Calculated properties

PBEsol run on O at the Σ3 (111)[1-10] symmetric tilt grain boundary in bcc W, 1.44 solute atoms per nm² (remark: the same calculation in r2SCAN missed its lab check) finished: most negative segregation energy among the sites, from the most stable site in bulk W (negative = attractive) = -3.15 eV